Computed values

When intermetallic Co5Pt in Cmmm, orthorhombic is calculated with DFT-HSE06, the net magnetic moment μ is 1.71 μB/atom.